First-principles data

We ran TASK on AlBr₆Sc (space group Fm-3m) (in the ScGaBr₆ lattice) (remark: doubtful) and found that its hole mass (harmonic mean over directions) is 1.128 m_e.